First-principles data

| compound | symmetry | system | functional | largest spin moment on one atom [μB] | energy relative to the unstrained cell [meV/atom] | mean in-plane stress, positive in tension [GPa] |
|---|---|---|---|---|---|---|
| beta-oxygen | R-3m | +2% equibiaxial strain in (0001), other strain components zero | rVV10 | 0.646 | 0.434 | 0.181 |